{"compound": "Si (elemental silicon)", "system": "iron interstitial complexed with substitutional aluminum, charge +1, spin 2, about Cs symmetry, nucleus: Fe with 1 Al at 2.45 Å and 9 Si at 2.47 to 2.90 Å, part of the defect and with the most spin", "method": "r²SCAN on HSE06 geometries", "net spin within the atom's Voronoi cell [electrons]": 2.800}